Simulation summary

Crystal & Symmetry & Case & Method & Remark & Result \\
\hline
aqueous reaction of water with the SiGe model cluster GeH$_{2}$F-SiH$_{3}$ that breaks the Ge–Si bond & - & 3 additional explicit water molecules, pure water, associative pathway, not the lowest one found & PBE0-D3(BJ)/SMD//B3LYP-D4 & this method missed its lab check; rough, as a constrained structure stands in for a saddle; ωB97M-V's barriers for Ge and SiGe are far above those from measured etch rates & activation free energy at 25 °C (largest rise from the reactants or any earlier minimum) 159.4 kJ/mol \\
CH$_{3}$NC(CH$_{2}$)N adsorbed on Al/Cu-terminated η2-CuAl(001) (axes b < c < a) & - & - & rev-vdW-DF2 & - & q$_{Bader}$(ads) -2.13 e; adsorption-induced work function change at a coverage of one adsorbate per 1.23 nm² -0.03 eV; highest unscaled harmonic adsorbate frequency ω$_{max}$ 3064 cm⁻¹ \\
vacancy-compensated Gd-doped HfO$_{2}$ (monoclinic, P21/c) with 6.25% Gd on cation sites and 1.56% vacancies on O sites & - & in-plane lattice fixed to the polar phase's (001) plane at -1% biaxial strain, most stable orientation of this phase, one Hf$_{30}$Gd$_{2}$O$_{63}$ special quasirandom structure & HSE06 on r²SCAN+rVV10 geometries & not checked against measurements & energy above the polar Pca2_1 film -38.2 meV per formula unit \\
OH-terminated m-HfO$_{2}$(-111) (terminal OH: 2.3 nm⁻², bridging OH: 2.3 nm⁻²) & - & N atom (in C16H41HfN4; bonded to 2 C and Hf; one of 3 alike) of reacted Hf(NEt2)4 (turned into C16H41HfN4 (with H from the slab, on O)), coverage 0.57 × 10¹⁴ cm⁻² & PBEsol ΔSCF on r²SCAN+rVV10 geometries & its lab check passed, but had no case like this; other products may be lower & N 1s BE (vs. E$_{vac}$ of the adsorbate-free surface, one-point calibration to experiment) 402.13 eV \\
gas-phase H$_{2}$O activation by IrH(PF$_{3}$)$_{3}$ through oxidative addition to yield IrH$_{2}$(OH)(PF$_{3}$)$_{3}$ & - & - & ωB97X-D3(BJ) & - & entropy change from separated reactants to the transition state on the singlet potential energy surface at 298 K and 1 bar -154.3 J/(mol K); vibrational zero-point component of Δ‡H on the singlet PES referenced to the separated reactants -0.5 kJ/mol \\
(SH + H)/Ge(100)-(2×1) (one pair per dimer, all SH on one side of the row) & - & surface S atom (bonded to H and Ge, and to In of the adsorbate; 0.2 Å below the adsorbate-free surface's top heavy atom) beside the adsorbed product of the step S-H* + InMe3 → S-InMe2* + CH4, coverage 0.78 × 10¹⁴ cm⁻² & r²SCAN on r²SCAN+rVV10 geometries & the product may have lower forms & ground-state Bader charge of S -0.41 e; net Bader charge of the core-ionized sulfur atom, core-hole charge included -0.31 e \\
amorphous In-Zn oxide (In:Zn = 1:2) & - & Zn atom (bonded to 4 O; 3.82 Å from the defect) at an O vacancy with one H 2.5 Å away (charge -1; as H on metal; the missing O was bonded to 1 In and 3 Zn; the metals nearest to the vacant site are In at 1.6 Å, Zn at 1.8 Å, Zn at 1.8 Å, Zn at 2.1 Å and In at 3.4 Å) & r2SCAN & not checked against measurements; a learned potential made the glass; it may ionize in a larger cell; metals trap two of the electrons, and in HSE06 such forms are almost never as stable as charge +1; without the cell's charged background, about 0.2 eV higher per unit of positive charge; with the core hole its sign may differ & initial-state chemical shift of the Zn 1s binding energy from its mean in the defect-free film 0.15 eV; initial-state Zn 1s core-level binding energy shift relative to the same atom in the defect-free structure 0.15 eV \\
α-cristobalite SiO2(101) with 4.9 single silanols per nm² & - & band of the bend of OH bonded to Si (mixed with the Si-O stretch of OH bonded to Si; motion of the slab's own bonds; the lower in wavenumber of 2 such; 3 modes per cell) at the reacting site after the step Zn-O-H* + HfCl4 → Zn-O-HfCl3* + HCl (earlier: ZnMe2 binds at O-H and loses Me as CH4, then H2O replaces the grafted group's Me with OH, releasing CH4), 1.6 nm² cell & r²SCAN+rVV10 & such values missed their lab check in r2SCAN+rVV10; the product may have lower forms & mean harmonic wavenumber weighted by IR intensity 905 cm⁻¹ \\
ZrO$_{2}$ (zirconium dioxide) & P2$_{1}$/c & baddeleyite lattice, a < b < c, β = 99°, stretched along [010], other σ$_{ij}$ = 0 & r2SCAN & - & initial modulus of elasticity 229 GPa \\
aqueous-phase reaction between HF and Si(OH)$_{3}$(SbH$_{2}$) forming SiF(OH)$_{3}$ and SbH$_{3}$ & - & 1 M undissociated species in pure water, implicit solvent only & DLPNO-CCSD(T)/CBS//B3LYP-D4 plus ωB97M-V/SMD solvation & checked against only a few measurements; the continuum hydrates HF too weakly & ΔG at 25 °C -128.7 kJ/mol \\
hydroxylated α-Al2O3(0001), with 15.3 bridging OH per nm² & - & gain peak (mostly the umbrella of CH3 bonded to Al; the lower in wavenumber of 2 such) in the infrared difference spectrum (after less before, reacting groups only, field normal to the surface, 20 cm-1 line width) of the step O-SiMe3* + Al2Me6 → O-Al2Me5* + SiMe4 (earlier: SiMe3(NMe2) binds at O-H and loses NMe2 as HNMe2), 1.4 nm² cell & r²SCAN+rVV10 & not checked against measurements; the product may have lower forms & IR band strength gained per cell, quoted for a single line with the same peak height 24 km/mol \\
V2N & P-31m & interstitial O, under 1 bar of O2, if no compound forms & r²SCAN+rVV10 on rescaled r²SCAN geometries & not checked against measurements; beyond the dilute limit, so only a formal value & log10 of the oxygen solubility (atoms per host atom) at 100 °C 28.4; log10 of the oxygen solubility (atoms per host atom) at 400 °C 13.5; log10 of the oxygen solubility (atoms per host atom) at 800 °C 6.7 \\